Computed values

1. W₃Ge₂Si₄ (space group Cm), under 8 GPa pressure: DFT (r2SCAN) maximum first-shell Si–neighbour separation r_max 2.674 Å, volume strain εV -3.360 %
2. MnCoPt₃Ni₃ (space group P-4m2): DFT (PBE) average DOS within approximately ±0.2 eV of the Fermi level 1.053 states/eV per atom, DOS spin polarization near EF -56.31 %, highest spin magnetic moment among all atomic sites 3.653 μB
3. TaNbCN (space group Pmm2): DFT (r2SCAN) average DOS within approximately ±0.2 eV of the Fermi level 0.520 states/eV per atom, mean Fermi speed 3.839 10⁵ m/s, modulus of rigidity (Hill average) 191.2 GPa, polycrystalline Young's modulus (Hill) 476.5 GPa, Poisson's ratio (Voigt–Reuss–Hill average) 0.246, longitudinal wave velocity of the polycrystalline aggregate 7.130 km/s
4. Al₂O₃ (space group R-3): GW (G0W0 from PBEsol) calculated Eg (direct) 8.653 eV; vs expt.: Al2O3 (α, R-3c): band gap 8.7 eV (single crystal)
5. B3As2Sb (space group P3m1), -0.8% uniaxial strain along [0001]: DFT (PBEsol) (remark: without LO-TO splitting) top zone-centre optical mode 703 cm-1
6. ordered Si₁.₅Ge₁.₅N₄ (space group R3), uniaxially strained by +4.5% along [0001]: DFT (r2SCAN) V/N 11 Å^3/atom
7. Ta₄AlGeC₂ (space group P-6m2): DFT-LDA V/N 14 Å^3/atom
8. GeSi2C2Sn (space group P3m1), +0.75% biaxial strain in the (0001) plane: DFT (PBEsol) average DOS within approximately ±0.4 eV of the Fermi level 0.109 states/eV per atom, strain energy per atom 1.417 meV/atom, average of the two in-plane principal stresses (tension taken as positive) 2.001 GPa
9. WC-type NbN: PET-OMAD-S (machine-learned potential) elastic stiffness coefficient c44 184.8 GPa
10. Ti2SnMoS8 (space group C2/m): PET-MAD-S 1.6 (machine-learned potential) lowest optical phonon frequency at Γ (imaginary shown as negative) 63.14 cm-1
11. IrRhCo₂ (space group Cm), uniaxially strained by -2% along [010]: optB86b-vdW average DOS within approximately ±0.2 eV of the Fermi level 1.456 states/eV per atom, mean Fermi speed 3.113 10⁵ m/s, DOS spin polarization near EF -0.74 %, highest spin magnetic moment among all atomic sites 0.994 μB
12. Ag2NiMo2O8 (space group P-1): PBE+U V/N 14 Å^3/atom